Computed values

| compound | system | method | remark | mean N-Ru ICOHP (added N bonded to 3 Ru, in an hcp hollow) [eV] | mean N-Ru bond order ICOBI (added N bonded to 3 Ru, in an hcp hollow) |
|---|---|---|---|---|---|
| N-covered Ru(0001) at a coverage of 7.9 N atoms/nm², starting from the clean surface | A = 0.76 nm² per surface cell | r2SCAN+rVV10 | from a provisional projection | -4.98 | 0.75 |